{"compound": "AlF2I(ads) on Al3Ti(110) with Al termination", "method": "detailed balance with unit sticking on RPBE//rev-vdW-DF2", "remark": "the same calculation in rev-vdW-DF2 missed its lab check on binding energies", "log10 k_des (s⁻¹) at 200 °C": 2.0, "log10 k_des (s⁻¹) at 300 °C": 4.7, "log10 k_des (s⁻¹) at 400 °C": 6.5}
{"compound": "bare Ru(0001) slab", "system": "reaction AlEt3 → AlEt2* + Et* (AlEt3 = triethylaluminium) at a full inhibitor layer of aniline (bound by aniline → C6H6N* + ½ H2; 1.9 per nm²), less one molecule per cell,, surface cell area 1.57 nm²", "method": "optB88-vdW//r²SCAN+rVV10", "remark": "not checked against measurements", "energy of the adsorbed products relative to the separated reactants [eV]": -2.37}
{"compound": "Cu(111) (clean surface)", "system": "O atom (bonded to 3 Cu of the surface) of adsorbed atomic O, surface coverage 1.14 nm⁻²", "method": "RPBE ΔSCF on r²SCAN+rVV10 geometries", "remark": "not checked against measurements", "XPS chemical shift of O 1s vs. O bonded to 2 H in H2O(g) (adsorbate-free surface work function added) [eV]": -6.47}
{"compound": "bare (100) face of W", "system": "one impact of a neutral 15 eV He atom, incident along the normal, on a line that passes 1.45 Å from W at the top and 1.35 Å from W 1.5 Å below the top, slab at 0 K", "method": "r²SCAN molecular dynamics", "remark": "one trajectory, not a mean", "final KE of the retained atoms (t = 259 fs) [eV]": 3.48, "increase in potential energy at the end of the 259 fs run [eV]": 9.67, "dissipated energy E_diss from damping that mimics the surrounding solid (end of run, 259 fs) [eV]": 2.00}
{"compound": "amorphous SiO2 with 4.1 OH per nm²", "system": "reaction O-H* + Mo(C6H6)2 → O-Mo(C6H6)(C6H6·H)* at a full inhibitor layer of bis(dimethylamino)dimethylsilane (bound by SiMe2(NMe2)2 + H* → SiC4H12N* + C2H7N; 2.1 per nm²), 1.45 nm² cell, gas at 10 Pa", "method": "transition-state theory on r²SCAN+rVV10", "remark": "not checked against measurements; a structure isn't fully relaxed; one patch of a glass that a learned potential made; the product can fall back, so it assumes a further step that takes 1 s; the slab has a lower form; with estimated vibrations", "log10 of the site-normalised net rate (s⁻¹) at 150 °C, parallel reactions not considered": -26.9, "log10 of the site-normalised net rate (s⁻¹) at 250 °C, parallel reactions not considered": -24.5, "log10 of the site-normalised net rate (s⁻¹) at 350 °C, parallel reactions not considered": -22.8}
{"compound": "third intermediate in the aqueous cleavage of the Si-Cl bond of SiCl3-Cl by water (helped by HF)", "system": "3 further explicit waters, etchant at 1 mol/L, associative path; at this point: adduct", "method": "B3LYP-D4/C-PCM", "Si–Cl distance to the leaving group [angstrom]": 2.222, "Si-O bond length (entering group) [angstrom]": 1.665, "angle between the newly bound group and the leaving group at the reaction center [°]": 90}
{"compound": "aqueous species Fe(OH)4⁻", "system": "tetrahedral, sextet", "method": "ωB97M-V/SMD//B3LYP-D4 with 12 explicit outer waters", "mean total outer-water charge ⟨Q_IAO⟩ [e]": -0.38}
{"compound": "gas-phase reaction PH2(OEt) → PH2(OH) + C2H4", "method": "transition-state theory on PBE0-D3(BJ)", "remark": "not checked against measurements", "base-10 logarithm of the high-pressure limiting rate constant (in s⁻¹) at 200 °C": -14.5, "base-10 logarithm of the high-pressure limiting rate constant (in s⁻¹) at 300 °C": -9.5, "base-10 logarithm of the high-pressure limiting rate constant (in s⁻¹) at 400 °C": -6.0}
{"compound": "amorphous Si4O5N2", "system": "one Ne atom, at one cell's lowest site, centred 2.79 Å from the nearest atom of the undisturbed glass, closest contact Ne to O 2.82 Å, at rest", "method": "r²SCAN+rVV10", "remark": "a learned potential made the glass", "highest harmonic frequency of the guest (host atoms fixed) [cm⁻¹]": 120, "guest harm. vib. freq. (2nd highest, glass fixed) [cm⁻¹]": 60, "3rd highest harmonic normal-mode frequency of the gas species with the glass network fixed [cm⁻¹]": 50}
{"compound": "first intermediate in the aqueous cleavage of the Si-Si bond of SiH2(OH)-Si(SiH3)3 (a cluster model of silicon) by OH⁻", "system": "3 further explicit waters, etchant at 1 mol/L, associative path; at this point: adduct", "method": "B3LYP-D4/C-PCM", "Si–Si(leaving group) distance [angstrom]": 2.569}
{"compound": "Si dangling bond (backed by two N and one O) with added H near the interface of Si2N2O on Si(001)", "system": "distance from interface 1 into the amorphous Si2N2O: 3.5 Å", "method": "HSE06", "remark": "one site in one model", "net spin polarization N↑ − N↓ in charge state 0 [μB]": 0.00}
{"compound": "amorphous oxide with a metal composition of In:Ga:Zn = 4:1:1", "system": "O atom (bonded to 3 In and 1 Zn; 2.70 Å from the defect) at an O vacancy holding two H (charge +2; as one H on metal and a hydroxyl; the missing O was bonded to 2 In, 1 Ga and 1 Zn; nearest metals In at 1.6 Å, Ga at 2.4 Å, In at 2.5 Å, Zn at 2.8 Å and In at 3.7 Å)", "method": "r2SCAN", "remark": "such values missed their lab check; a learned potential made the glass", "¹⁷O quadrupole coupling constant (C_Q) [MHz]": 3.57, "asymmetry parameter η of the electric field gradient tensor": 0.47}